First-principles data

We ran r2SCAN+rVV10 on the reaction AsH3(g) → AsH2* + H* (dissociative adsorption; AsH2 goes to the Ga atom and H to the N atom) at two top atoms that face each other across a trough (bare Ga and bare N) on clean (10$\bar{1}$0) face of GaN (1.32 nm² cell) and found that its ZPE contribution to the surface reaction barrier E$_a$, referenced to the adsorbed reactant is -0.07 eV, its ZPE correction to the transition state energy, referenced to the separated reactants is 0.00 eV, its zero-point vibrational contribution to ΔE$_{ads}$ in the pre-reaction state is 0.07 eV and its ZPE(product) − ZPE(separated reactants) is 0.13 eV. When a C atom (bonded to H and 2 C; one of 3 alike) of intact adsorbed pyridine on amorphous HfO$_2$ surface with OH at an areal density of 6.7 nm⁻² (coverage 0.84 per nm²) is calculated with HSE06 ΔSCF on r2SCAN+rVV10 geometries (remark: not checked against measurements; one small patch, and a learned potential made the glass), the C 1s core-level shift relative to C bonded to H and 2 C in gas-phase pyridine, averaged over 3 such atoms is -0.81 eV. When the aqueous reaction in which F⁻ breaks the Ge-Ge bond of the Ge model cluster Ge(OH)F$_2$-GeH$_3$ (3 further explicit waters, etchant at 1 mol/L, associative path) is calculated with ωB97M-V/C-PCM//B3LYP-D4 (remark: this method missed its lab check), the G$_{rel}$ of the product complex (25 °C, reference: infinitely separated reactants) is -25.9 kJ mol⁻¹. We ran harmonic transition-state theory on r2SCAN+rVV10//rev-vdW-DF2 on the reaction Al(dmap)(CH3)* → Al(CH3)* + dmap* on Al/Cu-terminated θ-CuAl2(101) (dmap: 1-dimethylamino-2-propoxide) (remark: the same calculation in rev-vdW-DF2 missed its lab check on barriers) and found that its log10 of the forward rate constant in s⁻¹ at 200 °C is -2.0, its log10 of the forward rate constant in s⁻¹ at 300 °C is 0.7, its log10 of the forward rate constant in s⁻¹ at 400 °C is 2.7 and its log10 k$_b$ (s⁻¹ per site, unit coverages) at 300 °C is 5.1. We ran rev-vdW-DF2 on the Si adatom on the Al-terminated Al$_3$Ti(110) surface (1.4 Si atoms/nm², most stable site) (remark: metastable, as a structure with a displaced host atom lies lower) and found that its maximum host-atom displacement Δr$_{max}$ is 0.41 Å and its energy penalty for host lattice deformation is 0.40 eV. We ran r²SCAN on an In atom (with a share of the trapped electrons; neighbours O at 2.19 and 2.22 Å; nearest metal Ga at 3.28 Å; 2.49 Å from the defect) at an O vacancy holding one H (charge -1; as H on metal; the missing O was bonded to 1 In and 2 Ga; nearest metals Ga at 1.8 Å, Ga at 2.0 Å, In at 2.5 Å, Zn at 3.3 Å and Ga at 3.4 Å) in amorphous In-Ga-Zn oxide (In:Ga:Zn = 1:4:1) (remark: such values missed their lab check, which had only other elements; a learned potential made the glass; it may ionize in a larger cell; metals trap two of the electrons, and in HSE06 such forms are almost never as stable as charge +1) and found that its nuclear quadrupole interaction constant C_Q(¹¹⁵In) is 325 MHz and its electric-field-gradient (EFG) asymmetry η is 0.64. We ran DD-PBE0 on HSE06 geometries on Ga on Si's site next to S on Si's site in diamond cubic Si [Fd-3m] (charge 0, spin 1/2, about C3v symmetry, nucleus: S with 3 Si at 2.39 to 2.40 Å and 1 Ga at 2.59 Å, part of the defect, 2.39 Å from the atom with the most spin) (remark: probably depends on the cell's size) and found that its C$_Q$(³³S) is 13.1 MHz and its atomic spin population (Voronoi partitioning) is 0.046 electrons. We ran r2SCAN ΔSCF on r2SCAN+rVV10 geometries on a C atom (in C6H5CoO; bonded to O and Co, and to 2 Cu of the surface) of the adsorbed product of the step CoCp(CO)2 → Co(C5H5)(CO)* + CO* on adsorbate-free Cu (110) facet (coverage 0.93 per nm²) (remark: not checked against measurements; the product may have lower forms) and found that its C 1s CLS (ref. C bonded to O and Co in gaseous Co(C5H5)(CO)2, work function of the adsorbate-free surface added) is -2.74 eV, its initial-state part of the C 1s shift (relative to C bonded to O and Co in gaseous CoCp(CO)2, after adding the adsorbate-free surface's work function) is 0.23 eV and its final-state (screening) part of the C 1s shift (relative to C bonded to O and Co in gaseous CoCp(CO)2, after adding the adsorbate-free surface's work function) is -2.97 eV. When an interstitial S atom in NTa$_2$ [No. 162] (another low site, S next to 6 Ta and 1 N, host N displaced off the lattice sites, 2.07 Å from the nearest ideal Ta site) is calculated with r²SCAN, the net Bader charge of sulfur is -1.54 e and the V$_{Bader}$(S) is 14.6 Å³. We ran r²SCAN on an In atom (with a share of the trapped electrons; neighbours O at 2.03, 2.17 and 2.18 Å; nearest metal Zn at 2.51 Å; 3.35 Å from the defect) at interstitial H (charge -1; as a hydroxyl; nearest metals Zn at 2.5 Å, Zn at 2.6 Å, Zn at 2.7 Å, Zn at 2.7 Å and In at 2.9 Å) in amorphous In-Zn oxide (In:Zn = 1:3) (remark: a learned potential made the glass; it may ionize in a larger cell; metals trap two of the electrons, and in HSE06 such forms are almost never as stable as charge +1; includes a lasting rearrangement of the glass) and found that its increase in s-electron count within the atomic sphere relative to the same atom without the defect is 0.18. When a Co substitutional on Si in N$_2$OSi$_2$ [No. 36] (charge 0, spin 5/2, about C1 symmetry, nucleus: Si with 1 O at 1.62 Å and 3 N at 1.71 to 1.73 Å, 3.06 Å from the atom with the most spin) is calculated with PBEsol on HSE06 geometries, the atomic spin population (Voronoi partitioning) is 0.021 electrons. When an In atom (bonded to 5 O; 3.18 Å from the defect) at two interstitial H from a split H2 (charge 0; as one H on metal and a hydroxyl; the metals nearest to either H are In at 1.7 Å, Zn at 2.5 Å, Ga at 2.6 Å, In at 2.6 Å and Ga at 3.0 Å) in non-crystalline In–Ga–Zn oxide with [In]:[Ga]:[Zn] = 2:1:1 is calculated with HSE06 on r2SCAN geometries (remark: such values missed their lab check, which had only other elements; a learned potential made the glass; the structure isn't a minimum in HSE06), the nuclear quadrupole interaction constant C_Q(¹¹⁵In) is 306 MHz. We ran PBE0-D3(BJ)/SMD//B3LYP-D4 on the Ge-Ge bond oxidation of GeH$_2$(OH)-GeH$_3$ (germanium cluster model) by peracetic acid with HF in aqueous solution (3 further explicit waters, etchant at 1 mol/L, its parts already together, multistep oxidation) (remark: this method missed its lab check; the change with temperature is unreliable; ωB97M-V's barriers for Ge and SiGe are far above those from measured etch rates) and found that its log10(k$_{Eyring}$/s⁻¹) per bond at 80 °C with 1 mol/L pre-associated etchant is -2.7. When Si–N bond cleavage in Si(NH$_2$)$_3$-NH$_2$ (silicon nitride cluster model) via acid hydrolysis with aqueous H$_3$O⁺ (1 further explicit water, etchant at 1 mol/L, associative path) is calculated with DLPNO-CCSD(T)/CBS//B3LYP-D4 plus ωB97M-V/SMD solvation (remark: this method missed its lab check; with so few waters the separated reactants lie too high, so the etchant seems too reactive), the G$_{rel}$ of the product complex (25 °C, reference: infinitely separated reactants) is -165.9 kJ mol⁻¹. We ran r2SCAN on r2SCAN+rVV10 geometries on a C atom (bonded to H and 2 C, and to Ir of the surface; one of 3 alike) of intact adsorbed HfCp(NMe2)3 on adsorbate-free Ir (111) facet (coverage 0.98 per nm²) (remark: partly dissociated, with a bond stretched by over 18%) and found that its ground-state Bader charge of C is -0.07 e, its Bader charge of C with the core hole (hole charge included) is -1.02 e and its screening electrons gained by the adsorbate with the core hole (Bader count, which overstates charge transfer) is 0.95. When the reaction Si2H5* + H* → SiH2* + SiH4(g) (elimination from an adsorbed fragment; the group's SiH3 leaves with the other site's H) at two bonded surface atoms (Ge-Si2H5 and Ge-H) on otherwise H-terminated Ge(110) (1.36 nm² cell) is calculated with transition-state theory on r2SCAN+rVV10 (remark: not checked against measurements), the common logarithm of the reaction rate constant over the barrier (s⁻¹) at T = 300 °C is -5.3, the common logarithm of the reaction rate constant over the barrier (s⁻¹) at T = 400 °C is -2.5 and the common logarithm of the reaction rate constant over the barrier (s⁻¹) at T = 500 °C is -0.4.